rev-vdW-DF2 predicts that adsorbed NH$_{2}$ on Rh(111) (cyclopentadienyl precoverage 1.3 nm⁻²) (supercell area of 1.57 nm²) has a minimum adsorbate–surface N–Rh distance of 2.07 Å and a N–H bond distance in the adsorbate of 1.02 Å.